First-principles data

[PET-MAD-S 1.6 (machine-learned potential)] TaPt6Sn (space group P4/mmm): lowest ω_opt(Γ) (< 0 if imaginary) = 61.59 cm⁻¹
[DFT (PBEsol)] TiTa15 (space group Pm-3m): lowest ω_opt(Γ) (< 0 if imaginary) = 83.33 cm⁻¹
[DFT (r2SCAN)] UAl3 (space group Pm-3m), +2.25% uniaxial strain along [001] (remark: not the ground state; doubtful): lowest ω_opt(Γ) (< 0 if imaginary) = 155.3 cm⁻¹
[rVV10] C10H6N2O4 (space group P-1): lowest ω_opt(Γ) (< 0 if imaginary) = 42.57 cm⁻¹
[MACE-MPA-0 (machine-learned potential)] Pu (space group Fddd): lowest ω_opt(Γ) (< 0 if imaginary) = 128.2 cm⁻¹
[MACE-MPA-0+D3(BJ) (machine-learned potential)] Cu2ZnGa2S5 (space group Cm): lowest ω_opt(Γ) (< 0 if imaginary) = 58.65 cm⁻¹
[PET-OMat-S (machine-learned potential)] TiTaNi5Pt (space group Pmm2): lowest ω_opt(Γ) (< 0 if imaginary) = 102.8 cm⁻¹
[SevenNet-0 (machine-learned potential)] Co2PtCu2 (space group R-3m): lowest ω_opt(Γ) (< 0 if imaginary) = 47.83 cm⁻¹
[MACE-MPA-0 (machine-learned potential)] Al4Si3GeO14 (space group R-3m): lowest ω_opt(Γ) (< 0 if imaginary) = 20.30 cm⁻¹
[DFT (PBEsol)] Ba3Ta2CrO9 (space group P-3m1): lowest ω_opt(Γ) (< 0 if imaginary) = 104.3 cm⁻¹
[MACE-MPA-0 (machine-learned potential)] Co4Cu (space group I4/m): lowest ω_opt(Γ) (< 0 if imaginary) = 161.6 cm⁻¹
[PET-OMat-S+D3(BJ) (machine-learned potential)] CH6BF4N3 (space group R3m): lowest ω_opt(Γ) (< 0 if imaginary) = 75.50 cm⁻¹
[DFT (LDA)] CrTe2, sheet: lowest ω_opt(Γ) (< 0 if imaginary) = 103.3 cm⁻¹
[MACE-MPA-0 (machine-learned potential)] ZrRuCoIn (space group F-43m): lowest ω_opt(Γ) (< 0 if imaginary) = 178.0 cm⁻¹
[vdW-DF3-opt1] KNbS3 (space group Amm2): lowest ω_opt(Γ) (< 0 if imaginary) = 80.23 cm⁻¹
[MACE-MPA-0 (machine-learned potential)] Ti2MoNi (space group P4/mmm): lowest ω_opt(Γ) (< 0 if imaginary) = 120.7 cm⁻¹
[DFT (PBEsol)] Pb2TiSnO6 (space group Pmm2): lowest ω_opt(Γ) (< 0 if imaginary) = -32.16 cm⁻¹, relative permittivity εr (electronic contribution, averaged over directions) = 6.482, long-wavelength refractive index n∞ averaged over polarisation directions = 2.546
[DFT (PBEsol)] alpha-Li3N (remark: doubtful: two programs disagree under PBEsol): lowest ω_opt(Γ) (< 0 if imaginary) = -84.49 cm⁻¹
[PET-OMat-S (machine-learned potential)] In4SnC2Se (space group P-6m2): lowest ω_opt(Γ) (< 0 if imaginary) = 32.29 cm⁻¹
[MACE-MPA-0 (machine-learned potential)] YLuAu2In4 (space group Amm2): lowest ω_opt(Γ) (< 0 if imaginary) = 39.79 cm⁻¹
[PET-OMat-S (machine-learned potential)] La2Ag3Al (space group Fmmm): lowest ω_opt(Γ) (< 0 if imaginary) = -55.02 cm⁻¹
[DFT (PBEsol)] InGaSe2 (space group P4_2/m): lowest ω_opt(Γ) (< 0 if imaginary) = -29.86 cm⁻¹, relative permittivity εr (electronic contribution, averaged over directions) = 7.318, optical absorption threshold at 10 per micron = 1.607 eV, R at 589 nm = 28.07 %, n(589 nm) = 3.163, k (589 nm) = 0.510
[LDA+U] Ag2UO4 (space group Cmmm): lowest ω_opt(Γ) (< 0 if imaginary) = -42.73 cm⁻¹
[PET-OMat-S (machine-learned potential)] HfMnAu6 (space group C2/m): lowest ω_opt(Γ) (< 0 if imaginary) = 48.79 cm⁻¹
[DFT (PBEsol)] PbSnZnS3 (space group I4mm): lowest ω_opt(Γ) (< 0 if imaginary) = -136.6 cm⁻¹
[rVV10] TaPt4Se8Te2 (space group P3m1): lowest ω_opt(Γ) (< 0 if imaginary) = 16.16 cm⁻¹
[DFT (PBEsol)] KGeBiI6 (space group P312): lowest ω_opt(Γ) (< 0 if imaginary) = 11.84 cm⁻¹, relative permittivity εr (electronic contribution, averaged over directions) = 5.298, long-wavelength refractive index n∞ averaged over polarisation directions = 2.302
[DFT (r2SCAN)] Au2AgSn (space group P4/mmm): lowest ω_opt(Γ) (< 0 if imaginary) = 51.72 cm⁻¹
[HSEsol] VFeGa (space group I4mm): lowest ω_opt(Γ) (< 0 if imaginary) = 179.1 cm⁻¹
[DFT (r2SCAN)] InAlS2 (space group C2/c): lowest ω_opt(Γ) (< 0 if imaginary) = 33.44 cm⁻¹
[PET-MAD-S 1.6 (machine-learned potential)] HgZn3Se4 (space group I-42m): lowest ω_opt(Γ) (< 0 if imaginary) = 43.91 cm⁻¹
[MACE-MPA-0 (machine-learned potential)] KAg2AsO4 (space group I222): lowest ω_opt(Γ) (< 0 if imaginary) = 45.78 cm⁻¹